DFT results

a-InGaO (In:Ga = 1:2), Ga atom (neighbours O at 1.85, 1.87, 1.87 and 1.90 Å; nearest metal Ga at 3.09 Å; 2.34 Å from the defect) at an O vacancy (charge +2; the missing O was bonded to 1 In and 2 Ga; nearest metals Ga at 2.0 Å, Ga at 2.3 Å, In at 2.5 Å, Ga at 2.9 Å and Ga at 3.1 Å) by LAK ΔSCF on r²SCAN geometries (remark: not checked against measurements; a learned potential made the glass; without the cell's charged background, about 0.2 eV higher per unit of positive charge) → ΔEB(Ga 2p) with respect to the pristine-film Ga average 0.54 eV
Zr single atom on a free-standing 1H-MoTe2 monolayer with a single O-for-Te substitution in the top Te layer by HSE06+rVV10 on r²SCAN+rVV10 geometries (remark: not checked against measurements; assumes that the spin changes freely; at its deepest site the atom has taken the place of one Mo, which it pushed off) → ΔE‡ for passage through the sheet from the most stable site 4.87 eV
the reaction Co(CH2CHCH2)(CO)3* + H* → Co(CO)3* + CH3CHCH2* on Si-terminated CoSi2(111) precovered with 8.1 H per nm², 1.49 nm² cell by rev-vdW-DF2 (remark: this method missed its lab check on clean surfaces' barriers; the layer has a lower arrangement that the search missed; the barrier may be far too high, as the path may not begin at the reactant's lowest pose; the clean surface's value is doubtful; only an estimate, as no saddle converged; it binds differently on the clean surface; the clean surface's cell may differ in width) → change in apparent activation energy relative to the clean surface, both measured from the gas phase 0.11 eV
reaction HCl* → Cl* + H* on Si-terminated MnP-type RhSi(011) (axes b < a < c) precovered with 8.8 Cl per nm², surface cell area 1.58 nm² by RPBE//rev-vdW-DF2 (remark: the saddle has no imaginary mode on a rigid slab; it binds differently on the clean surface) → change in apparent activation energy relative to the clean surface, both measured from the gas phase 1.06 eV
disilicon dinitride oxide [Cmc21, #36], substitutional B impurity at the Si site complexed with a substitutional C impurity at the N site, charge -1, spin 1/2, about C1 symmetry, nucleus: B with 1 O at 1.49 Å, 2 N at 1.60 Å and 1 C at 1.63 Å, part of the defect, 1.63 Å from the atom with the most spin by hybrid DFT (HSE06) (remark: in a test radical the isotropic part was over 25% off the all-electron value) → A(¹¹B) principal value (smallest in magnitude) -19.9 MHz, intermediate-magnitude principal value of the ¹¹B hyperfine tensor -23.6 MHz, largest-magnitude principal value of A(¹¹B) -25.3 MHz, core-polarization correction to the ¹¹B Fermi-contact hyperfine coupling 1.97 MHz
α-cristobalite SiO2(101) slab bearing 4.9 single silanols (≡Si-OH) per square nanometer of surface, band of the O-H stretch of weakly hydrogen-bonded OH bonded to Si (the higher in wavenumber of 2 such; 2 modes per cell) at the reacting site before the step O-H* + Mo(NMe2)4 → O-Mo(NMe2)3* + HNMe2, cell area 1.6 nm² by DFT (PBEsol) (remark: not checked against measurements; rough, from few k-points) → sum of the two in-plane components of the infrared intensity per cell 790 km/mol
a bilayer of GaSe-type Ga2SSe (Se-Ga-Ga-S from the bottom) on HfS2 midway between AbC AbbA and AbC BccB stacking, sites lettered from the bottom, anions in capitals, strained to a common lattice by DFT (LDA) (remark: not checked against measurements) → energy relative to AbC AbbA stacking 21.12 meV per unit cell, interlayer distance between facing atomic planes 3.092 angstrom, electrostatic potential jump from the vacuum below to the vacuum above -113.1 mV
Cu2O [Pn-3m], Zn on Cu's site next to interstitial H, in its lowest form at each charge by DFT (r2SCAN) (remark: not checked against measurements) → Ω_rel for q = +1 with EF at the valence-band maximum 3.8 Å3, defect relaxation volume in charge state +1 at EF = E_CBM 6.7 Å3
antimony interstitial in amorphous Si3N4, cell average, taking the minimum-energy configuration from each cell by PBEsol on r²SCAN geometries (remark: not checked against measurements; a learned potential made the glass; the guest binds to a flaw of the glass in some cells; this method may prefer other sites) → (1-/1+) thermodynamic transition level above the valence band edge 1.55 eV
a-InGaO (In:Ga = 1:1), O atom (bonded to 2 In and 1 Ga; 2.96 Å from the defect) (the lower in coupling of 2 such) at interstitial H (charge -1; as H on metal; nearest metals In at 1.8 Å, In at 2.0 Å, Ga at 3.1 Å, Ga at 3.5 Å and Ga at 3.7 Å) by HSE06 on r²SCAN geometries (remark: such values missed their lab check; a learned potential made the glass; usually not the lowest form at this charge; the sign means little, as η is near 1) → ¹⁷O quadrupole coupling constant (C_Q) 3.01 MHz
a-GaZnO (Ga:Zn = 2:1), O atom (bonded to 2 Ga and 1 Zn; 2.76 Å from the defect) (the higher in coupling of 2 such) at an O vacancy holding one H (charge -1; as H on metal; the missing O was bonded to 2 Ga and 1 Zn; nearest metals Zn at 1.8 Å, Ga at 1.8 Å, Ga at 2.4 Å, Ga at 3.0 Å and Ga at 3.2 Å) by LAK on r²SCAN geometries (remark: such values missed their lab check; a learned potential made the glass; it may ionize in a larger cell; metals trap two of the electrons) → ¹⁷O quadrupole coupling constant (C_Q) 4.95 MHz
magnesium oxide [Fm-3m, #225], substitutional Ga impurity at the Mg site complexed with a Mg vacancy, charge +1, spin 1, about C2v symmetry, nucleus: O with 6 Mg at 2.08 to 2.14 Å, 2.95 Å from the atom with the most spin, mean of 4 alike by r²SCAN on HSE06 geometries (remark: in a test radical the isotropic part was over 25% off the all-electron value) → isotropic part of the ¹⁷O hyperfine tensor -1.76 MHz, axial component of the ¹⁷O hyperfine tensor, (A∥ − A_iso)/2 -2.87 MHz
elementary step SiHCl3* → SiCl3* + H* on RuSi(110) (CsCl structure, Ru/Si termination) precovered with 14.4 Si nm⁻², surface cell area 0.97 nm² by harmonic transition-state theory on r²SCAN+rVV10//rev-vdW-DF2 (remark: the same calculation in rev-vdW-DF2 missed its lab check on clean surfaces' barriers; the surface itself rearranges) → log10 of the backward rate constant in site⁻¹ s⁻¹ at 300 °C and unit coverages 1.0
H interstitial in amorphous In-Zn-O (In:Zn = 1:2), 156-atom model no. 3, EF = E_CBM, chemical potential from ½H2 by hybrid DFT (HSE06) (remark: a learned potential made the glass; the activation energy is too high, to judge by measurements) → combined formation (lowest) and long-range migration energy, E_f + Eb, in the +1 charge state -0.06 eV
wurtzite Al0.75Sc0.25N with Ca on 8.33% of the cation sites and Zr on 8.33% of the cation sites, stress-free, one quasi-random Al28Sc12Zr4Ca4N48 cell, uniform polarization reversal through the layered hexagonal structure by r²SCAN+rVV10 (remark: this method missed its lab check; real films switch at far lower fields) → intrinsic Ec from the steepest slope of the path (forward) 11.8 MV/cm, Ec,int from the path's maximum slope, backward direction 10.8 MV/cm
3R-molybdenum disulphide, substitutional Bi impurity at the Mo site by DD-RSH-CAM → nearest-neighbour distance dNN of Bi (neighbour: S), charge 0 2.62 angstrom, magnitude of the Bi displacement from its lattice site for defect charge 0 0.04 angstrom, nearest-neighbour distance dNN of Bi (neighbour: S), charge -1 2.62 angstrom, magnitude of the Bi displacement from its lattice site for defect charge -1 0.02 angstrom, nearest-neighbour distance dNN of Bi (neighbour: S), charge -2 2.65 angstrom, magnitude of the Bi displacement from its lattice site for defect charge -2 0.02 angstrom